First-principles data

compound & symmetry & case & functional & remark & result & experiment \\
\hline
HfSiC2 & P3m1 & -1.5% biaxial strain parallel to (11-20) & LDA & doubtful & hole mass (harmonic mean over directions) 0.894 m_e & - \\
wurtzite ZnS & - & initially wurtzite & r²SCAN & - & theoretical band gap 2.81 eV & band gap 3.91 eV (2H, 2 K, gap at Gamma) \\
WInAl5O12 & P1 & +1% biaxial strain parallel to (001) & PBE & - & lattice constant a 5.714 Å; lattice constant b 5.851 Å; lattice constant c 5.983 Å; density 5.450 g/cm³; mean distance to the nearest neighbour 1.902 Å; shortest distance from Al to its first shell of neighbours 1.849 Å & - \\
GeBiInSe4 & - & two-dimensional crystal & PBE & doubtful: the gap is so narrow that the bands may be inverted & mean electron effective mass 0.14 electron masses & - \\
ordered LiBr0.5Cl0.5 & Fd-3m & - & PET-MAD-S 1.6+D3(BJ) (machine-learned potential) & - & volume 18.1 Å³ per atom & - \\
In4NPAs2 & R3m & - & LDA & - & density of states within about 0.2 eV of the Fermi level 0.093 states/eV per atom & - \\
ScAlN2 & P4/mmm & +1% biaxial strain in the (001) plane & WC & - & energy relative to the unstrained cell 2.616 meV/atom; mean in-plane stress, positive in tension 4.276 GPa & - \\
FeS & P4/nmm & +1.6% biaxial strain parallel to (001) & LDA & - & density of states within about 0.2 eV of the Fermi level 0.548 states/eV per atom; mean Fermi velocity 2.901 10⁵ m/s; energy relative to the unstrained cell 5.428 meV/atom; mean in-plane stress, positive in tension 3.617 GPa & - \\